formula, symmetry, case, experimental value, theory, remark, electron work function [eV]
PdNb2S3Se3, -, "point defect Va_Nb× (next to 4 S and 3 Se) in a sheet, supercell of 27 atoms", -, r2SCAN, doubtful, 5.19
TiTaGe2Si2, C2, "(100) face, film 4.2 angstroms in thickness", -, PBEsol, -, 4.38
NbWMo, Fmm2, "(100) face, film 7.9 angstroms in thickness", -, PBEsol, -, 4.14
Mo5As4, I4/m, "(110) face, film 13.7 angstroms in thickness", -, PBE, -, 4.14
TaAsBr, -, "point defect Ge_As in a sheet, with 25% germanium", -, PBEsol, doubtful, 3.55
YSi2, P6/mmm, "(11-20) surface, 8.1 Å film", YSi2 (phase not stated): work function 3.26 eV, WC, -, 3.77
HfWO4, Cmmm, "(010) face, film 13.9 angstroms in thickness", -, r2SCAN, -, 3.24
HgSnN2, P3m1, "(11-20) face, film 3.5 angstroms in thickness", -, LDA, doubtful, 5.31
ScGeBiTe4, -, "point defect Ge_Te× (next to 3 Bi and 3 Ge) in a sheet, supercell of 28 atoms", -, LAK, doubtful, 6.03
SrPdZnSi2, I-4m2, "(100) face, film 4.3 angstroms in thickness", -, PBE, -, 3.11
HfTiNbN3, Imm2, "(010) face, film 6.5 angstroms in thickness", -, PBEsol, -, 2.66
CoAg, -, "thin film exposing the (11-20) face, ~8 Å thick ({110} of the parent cubic lattice)", -, PBE, -, 4.17
SnS2, -, "As substituting for S in a sheet, 1 in 24", -, PBE, doubtful, 6.31
hexagonal close-packed Lu, -, "(11-20) face, film 10.5 angstroms in thickness", Lu (P63/mmc): work function 3.14 eV (thermionic), PBE, -, 3.09
FeCo3, C2/c, "(001) face, film 6.1 angstroms in thickness", -, AM05, -, 4.90
LaRu2P2, I4/mmm, "(101) surface, 3.8 Å film", -, PBE, -, 4.45
Al2CoCu, P4/mmm, "(110) face, film 8.0 angstroms in thickness", -, PBEsol, -, 4.79
HfTaSe4, C2/m, "2D sheet, 3 layers thick", -, LDA, -, 5.14
AlAs, -, "(110) film, about 10 Å thick, with N for the outermost As", -, BLYP+D3(BJ), -, 4.34
MoCrSi2, P21, "(001) face, film 9.4 angstroms in thickness", -, r2SCAN, -, 3.97
LuZrSb, I4/mmm, "(100) face, film 8.5 angstroms in thickness", -, r2SCAN, -, 3.78
LuNiP, F-43m, "(110) face, film 10.2 angstroms in thickness", -, HSE06, "doubtful: the run may have ended in a false, metastable or unconverged electronic or spin state", 3.42
NiAs, -, "thin film exposing the (11-20) face, around 7 angstroms thick, outermost nickel swapped out for manganese", -, revPBE, -, 4.61
Ge3Si2C, Imm2, "(100) face, film 7.2 angstroms in thickness", -, PBE+D3, -, 4.77
HfSn2STe2Se3, -, 2D sheet, -, PBEsol, doubtful, 5.29
IrCoNiSi6, I4mm, "(100) face, film 5.7 angstroms in thickness", -, PBE, -, 4.75
Au4Ag, Immm, "(001) surface, 14.7 Å film", -, r2SCAN+D3(BJ), -, 4.94
S, Pm-3m, "(001) face, film 5.1 angstroms in thickness", S (Fddd): work function 5.4 eV, PBEsol, -, 5.52
Co2ZrSi2, I4/mmm, "(100) surface, 9.3 Å film", -, PBEsol, -, 4.60
Mg2Ni, I4/mcm, "(101) surface, 9.9 Å film", -, LDA, -, 3.95
Ir2Pd3, Immm, "(001) surface, 6.8 Å film", -, PBEsol, -, 4.89
WC-type NbN, -, "(11-20) face, film 5.9 angstroms in thickness", NbN (phase not stated): work function 3.92 eV, RPBE, -, 3.86